First-principles data

When monoclinic Ca2AgZn5 [No. 11] is calculated with r2SCAN+SOC, the density of states within about 0.4 eV of the Fermi level is 0.444 states/eV per atom.
When Mg2Si [Pnma] is calculated with r2SCAN+SOC, the density of states within about 0.4 eV of the Fermi level is 0.161 states/eV per atom.
When Ta substituting for Al (next to 3 C) in Al8C3N4 [R-3m] (1 in 24) is calculated with r2SCAN+SOC, the density of states within about 0.4 eV of the Fermi level is 0.109 states/eV per atom.
We ran HSE06 on the neutral Sc vacancy (site 3 of 3) in orthorhombic Sc5BiTe4 [No. 71] (30-atom cell) and found that its density of states within about 0.4 eV of the Fermi level is 0.503 states/eV per atom.
We ran PBEsol on neutral Zn on the Ti site (next to 4 Ti and 12 Zn) in trigonal ordered Hf0.25Ti0.75Zn2 [No. 156] (36-atom cell) and found that its density of states within about 0.4 eV of the Fermi level is 0.716 states/eV per atom, its spin polarisation near the Fermi level is -6.08 %, its net spin moment of the cell is 9.716 μB and its largest spin moment on one atom is 1.004 μB.
We ran PBEsol on the neutral La vacancy in rhombohedral La3Ru2 [No. 167] (30-atom cell) and found that its density of states within about 0.4 eV of the Fermi level is 0.768 states/eV per atom.
We ran LDA on a neutral Co-on-Pt antisite (site 4 of 4) in CoPt4Ni3Si8 [Pm] (32-atom cell) and found that its density of states within about 0.4 eV of the Fermi level is 0.278 states/eV per atom.
When substitutional B on the C site (next to 2 Hf and 4 V) in tetragonal Hf2VC3 [No. 139] (1 in 15) is calculated with MVS, the density of states within about 0.4 eV of the Fermi level is 0.300 states/eV per atom.
When the neutral Se vacancy (site 4 of 6) in monoclinic PdZrMoSe6 [No. 8] (27-atom cell) is calculated with optB88-vdW, the density of states within about 0.4 eV of the Fermi level is 0.349 states/eV per atom.
We ran HSE06 on Ca4Pt8Al5GaSi2 [Cmm2] (far pair) and found that its density of states within about 0.4 eV of the Fermi level is 0.374 states/eV per atom.
We ran HSE06 on a neutral Al interstitial in AgGaAl5 [P4/mmm] (28-atom cell) and found that its density of states within about 0.4 eV of the Fermi level is 0.309 states/eV per atom.
When substitutional Ag on the Ta site (13-fold site) in tetragonal Ta2Se [No. 129] (1 in 16) is calculated with HSE06, the density of states within about 0.4 eV of the Fermi level is 0.354 states/eV per atom.
When UNi4In [F-43m] is calculated with PBEsol, the density of states within about 0.4 eV of the Fermi level is 1.841 states/eV per atom.
When CoAl2 [P4/mmm] is calculated with PBEsol, the density of states within about 0.4 eV of the Fermi level is 0.451 states/eV per atom.
When a neutral Zn vacancy (site 2 of 2) in Ti12AgZn3 [P4/mmm] (32-atom cell) is calculated with r2SCAN, the density of states within about 0.4 eV of the Fermi level is 1.339 states/eV per atom.
We ran r2SCAN on the neutral Sn vacancy (site 1 of 3) in tetragonal Ba2Pd3AuSn4 [No. 115] (30-atom cell) and found that its density of states within about 0.4 eV of the Fermi level is 0.544 states/eV per atom.
We ran PBEsol on substitutional Mo on the Au site in cubic Au3Cu [No. 221] (1 in 24) and found that its density of states within about 0.4 eV of the Fermi level is 0.396 states/eV per atom, its spin polarisation near the Fermi level is -1.01 %, its net spin moment of the cell is 2.201 μB and its largest spin moment on one atom is 1.387 μB.
We ran OFR2 on substitutional Re on the Nb site in cubic Nb3Te [No. 223] (1 in 24) and found that its density of states within about 0.4 eV of the Fermi level is 0.555 states/eV per atom.
We ran r2SCAN+rVV10 on neutral Rh on the Si site in rhombohedral Y2Rh3Si [No. 166] (24-atom cell) and found that its density of states within about 0.4 eV of the Fermi level is 0.532 states/eV per atom.
We ran PBEsol on substitutional Ge on the Si site in tetragonal LaMo2Si2C [No. 123] (1 in 8) and found that its density of states within about 0.4 eV of the Fermi level is 0.513 states/eV per atom.
We ran r2SCAN on a neutral Pd-on-Ni antisite in PdNiIn2 [Fm-3m] (32-atom cell) and found that its density of states within about 0.4 eV of the Fermi level is 0.397 states/eV per atom.
When neutral H at an interstitial site in beta-ditantalum nitride (27-atom cell) is calculated with LAK, the density of states within about 0.4 eV of the Fermi level is 0.355 states/eV per atom.
We ran WC on trigonal Ba3FeTa2O9 [No. 164] and found that its density of states within about 0.4 eV of the Fermi level is 0.206 states/eV per atom, its spin polarisation near the Fermi level is -99.97 % and its largest spin moment on one atom is 3.671 μB.
When the (100) surface plane of tetragonal Hf2Ni2Sn [No. 136] (3.5 Å film) is calculated with r2SCAN, the density of states within about 0.4 eV of the Fermi level is 0.968 states/eV per atom.